First-principles data

8-formula-unit perovskite SrHfO3 cell containing 1 Mg and 2 Ta in place of Hf atoms, lowest arrangement found, stress-free, space group P-1, pseudocubic axes a ≤ b ≤ c | PBEsol on r²SCAN+rVV10 geometries (remark: this method missed its lab check) | ε_∞ along a 4.49 | high-frequency dielectric constant along b 4.46 | ε^∞_cc 4.48
alpha-Ga2O3 (space group R-3c), Zn on Ga's site, charge -1, no free-carrier scattering, 1e20 defects/cm³ | r²SCAN + T-matrix and Boltzmann transport (remark: this method missed its lab check on dopants that give free carriers; the defect's scattering is probably a little low) | avg. phonon-defect relaxation rate 1/τ_def (f = 1.5 THz) 0.13 ns⁻¹ | avg. phonon-defect relaxation rate 1/τ_def (f = 2 THz) 0.44 ns⁻¹ | avg. phonon-defect relaxation rate 1/τ_def (f = 3 THz) 4.2 ns⁻¹ | avg. phonon-defect relaxation rate 1/τ_def (f = 4 THz) 26 ns⁻¹ | avg. phonon-defect relaxation rate 1/τ_def (f = 6 THz) 28 ns⁻¹ | avg. phonon-defect relaxation rate 1/τ_def (f = 8 THz) 57 ns⁻¹
clean NiAl(110) slab, Si atom (in Br3Si; bonded to 3 Br, and to Ni of the surface) of reacted SiBr4 (split into Br3Si (on Al and Ni) and Br (on Al and Ni)), coverage 1.08 per nm² | r²SCAN on r²SCAN+rVV10 geometries (remark: other products may be lower) | Bader charge on Si in the ground state 1.71 e | Bader charge of Si with the core hole (hole charge included) 0.70 e | adsorbate's uptake of Bader electrons in response to core ionisation (overstates the charge transfer) 1.10
monoclinic HfO2(-111) hydroxylated to 2.3 bridged and 2.3 terminal OH groups/nm², surface O atom (bonded to H and Hf, and to Al of the adsorbate; accepting an H bond from O; level with the adsorbate-free surface's top heavy atom) beside intact adsorbed AlMe2(OiPr), coverage 0.76 per nm² | HSE06 ΔSCF on r²SCAN+rVV10 geometries (remark: its lab check passed, but had no case like this) | O 1s BE (vs. E_vac of the adsorbate-free surface, one-point calibration to experiment) 537.35 eV | binding energy offset of the oxygen 1s photoemission peak from the substrate's own peak 2.15 eV
the gas-phase reaction W(NtBu)2(NMe2)2 + H2 → W(NtBu)2H(NMe2) + HNMe2 | ωB97M(2)//PBE0-D3(BJ) (remark: not checked against measurements) | Δ‡H (one step, 298 K, from separated reactants) 132.4 kJ/mol
reaction Ru(cymene)* + O* → Ru(cyclo[C(C(CH3)2)CHCHC(CH3)CHCH])* + OH* on Ru(10-11), cymene: p-cymene | rev-vdW-DF2 (remark: this method puts whole depositions too far uphill) | reaction energy relative to isolated adsorbed species, without coadsorbate interactions -0.10 eV
gaseous SiH2(thf), name: dihydrido(tetrahydrofuran)silicon | ωB97M-V without VV10//ωB97X-D3(BJ) (remark: not checked against measurements) | isotropic static electronic polarizability 13.5 Å³
gas-phase ion-pair formation e⁻ + RhCp(CO)(NMe3) → RhCp(NMe3)⁻ + CO⁺ + e⁻ | PBE0-D3(BJ)//ωB97X-D3(BJ) (remark: not checked against measurements; the double hybrid and the other functionals disagree; a ground state's spin is unsure) | thermodynamic threshold (T = 0 K) 16.32 eV
clean Si(100)-p(2×2) with buckled dimers, Si atom (in SiH3; bonded to 3 H, and to Si of the surface) of reacted SiH3Cl (split into SiH3 (on Si) and Cl (on Si)), coverage 0.85 per nm² | r²SCAN+rVV10 (remark: other products may be lower) | smallest bonded Si–H distance 1.48 Å | maximum Si–H bond length 1.49 Å | bond length from adsorbate Si to surface Si 2.34 Å | height z (z = 0 at the top heavy atom of the adsorbate-free surface) 1.9 Å
rutile polymorph of TiO2, (100) film at +1% biaxial strain, space group Pnn2, the ideal rutile cell's axes | DFT-PBEsol (remark: not checked against measurements; functionals disagree on whether it's polar; the cell is polar, so this may be a frozen ferroelectric's response; undoped rutile TiO2 comes out much too soft) | ionic polarization calculated from formal charges 14.6 μC/cm²
bare CoSi2(111), ending in a Si-Co-Si trilayer, O atom (bonded to H and C, and to Si of the surface) of intact adsorbed EtOH, coverage 0.91 per nm² | r²SCAN+rVV10 | bond distance R(O–H) 0.97 Å | bond distance R(O–C) 1.48 Å | adsorbate–surface O–Si bond length 1.88 Å | height z (z = 0 at the top heavy atom of the adsorbate-free surface) 1.8 Å
[VO(C2HO4)(OH)(H2O)2]⁺ dissolved in water, octahedral, singlet, ligand bound by 2 carboxyl O, protonated at carboxyl O; ligand, in any protonation state: oxalate | B3LYP-D4/C-PCM with 12 explicit outer waters (remark: a species often fell apart among outer waters) | mean coordination bond length ⟨V–O(carboxyl)⟩ 2.018 Å | average vanadium–oxo bond length 1.587 Å | V–O(H) bond length (avg.) 1.719 Å | average V–O_w bond distance 2.123 Å | H-bond count with outer waters (solute as donor) 6 | H-bond count with outer waters (solute as acceptor) 4
subsurface interstitial S under the Al(111) surface, 2.0 S atoms/nm², most stable site 2.15 to 4.3 Å deep | rev-vdW-DF2 (remark: a host atom moved far off its site) | lowest of the three vibrational frequencies of S (host atoms fixed) 224 cm^-1 | ν_mid(S) (middle of 3 modes, fixed host) 226 cm^-1 | S vib. freq. (fixed host, max. of 3 modes) 312 cm^-1
cyclo[CH(O)CH2CH2CHCHCH]* → chd* + O* on Mo(110), chd: 1,3-cyclohexadiene | rev-vdW-DF2 | transition-state O–C bond length for the bond being broken 1.81 Å | ν_imag of the transition state (magnitude, slab frozen) 428 cm^-1 | q_Bader(ads) at the TS -1.55 e | ZPE(TS) − ZPE(reactant state) -0.05 eV
phosphorus–hafnium neutral-atom pair in isolation, lowest electronic state found, classical scattering by the repulsive part of the potential, by centre-of-mass energy | scalar-relativistic PBE0 (remark: not checked against measurements) | elastic momentum-transfer cross section Q_m at 100 eV 3.97 Å² | elastic momentum-transfer cross section Q_m at 300 eV 2.45 Å² | elastic momentum-transfer cross section Q_m at 1000 eV 1.27 Å² | elastic momentum-transfer cross section Q_m at 3000 eV 0.650 Å²
RhAl (space group Pm-3m), Mg on Rh's site | LAK + defect scattering theory (remark: not checked against measurements) | dρ_0/dc (c → 0) 8.41 μΩ cm per at.%
gaseous TeMe(SiH3), name: methyl(silyl)tellurium | CCSD(T)//ωB97X-D3(BJ) (remark: not checked against measurements) | vertical ionisation energy (VIE) 8.22 eV | adiabatic IE 8.03 eV | adiabatic electron affinity (anion is a weakly bound complex of fragments) 0.23 eV | VDE (fragmented anion, loosely held together) 2.43 eV
polar orthorhombic (Pca21) Hf0.5Zr0.5O2 with Gd on 12.5% of the cation sites, Ce on 6.25% of the cation sites and compensating vacancies on 3.12% of the O sites, stress-free, one quasi-random Hf13Zr13Gd4Ce2O62 cell | HSE06 on r²SCAN+rVV10 geometries (remark: not checked against measurements; the polar phase is strongly distorted; a more distorted form of the stress-free polar phase is lower; 4f levels left out) | calculated bandgap (counting any defect levels) 3.94 eV
HfSiO4 (hafnium silicate) (space group I41/amd, No. 141), V_O-V_Si complex, charge -1, spin 1/2, about C1 symmetry, nucleus: Hf with 8 O at 2.05 to 2.27 Å, 2.05 Å from the atom with the most spin | r²SCAN on HSE06 geometries (remark: this charge is never the stable one) | N↑ − N↓ in the atom's Voronoi cell -0.004 electrons
C (carbon) (space group Fd-3m, No. 227), Zn_C, in its lowest form at each charge | DFT-HSE06 | relaxation volume ΔV_rel of the -1 charge state, Fermi energy at the valence band edge 10.2 Å³ | charge-state -1 relaxation volume, Fermi level pinned to the conduction band edge 9.3 Å³ | dE_f/dε_∥ ((001) biaxial strain, tension positive, charge state -1, E_F = E_VBM) -525 meV/% | dE_f/dε for uniaxial stress ∥ [110] (ε > 0 in tension, q = -1, E_F = E_VBM, min. over orientations) -300 meV/% | upper limit over orientations of the formation energy vs. tensile strain slope, uniaxial stress along [110], charge -1, Fermi energy at the valence band edge -219 meV/%
As2KRh2 (space group I4/mmm, No. 139), r2SCAN structure | PBEsol + Boltzmann transport with a constant mean free path (remark: the same calculation in r2SCAN missed its lab check; so anisotropic that a polycrystal's value can lie far from the mean) | ordinary Hall coefficient for B ∥ a and ω_cτ ≪ 1 at 295 K (R_H < 0 for electrons) -6.79 ×10⁻¹⁰ m³/C | 295 K low-field ordinary Hall coefficient (B along c, electrons negative, holes positive) -8.14 ×10⁻¹⁰ m³/C | ordinary Hall coefficient R_0 in the weak-field limit at 295 K, averaged over directions (negative for electron-like carriers) -7.24 ×10⁻¹⁰ m³/C
reaction [Ni(H2O)6]²⁺ + C5H10NO2S⁻ ⇌ [Ni(C5H10NO2S)(H2O)3]⁺ + 3 H2O in aqueous solution, ligand, in any protonation state: L-methioninate | r²SCAN-D4/SMD//B3LYP-D4 with no outer waters (remark: the same calculation in ωB97M-V/SMD missed its lab check; the method's mean absolute error on like measurements is 8.8 log units) | log K for binding at 25 °C 19.5
the gas-phase ion-pair formation e⁻ + CHCl → CCl⁺ + H⁻ + e⁻ | B2GP-PLYP-D3(BJ)//ωB97X-D3(BJ) (remark: not checked against measurements; a ground state's spin is unsure) | thermodynamic threshold (T = 0 K) 11.63 eV
SiH3 adsorbed on Ni/Si-terminated NiSi(111) precovered with 1.9 (Cp) per nm², 1.54 nm² cell | rev-vdW-DF2 | q_ads (Bader) -0.08 e | Δφ on adsorption 0.24 eV | top harmonic vibrational frequency of the adsorbed species 2124 cm^-1